DFT results

At the DFT-r2SCAN level, Zr(Si) in 4H-SiC (P6_3mc) (in its lowest form at each charge) (remark: not checked against measurements) shows a relaxation volume of the defect with charge 0 of 10.8 Å³, a formation energy sensitivity to equibiaxial tensile strain in the (001) plane for the defect with charge 0, ∂E_form/∂ε of -324 meV/% and a strain derivative of the defect formation energy under uniaxial tension along [100], charge state 0 of -130 meV/%.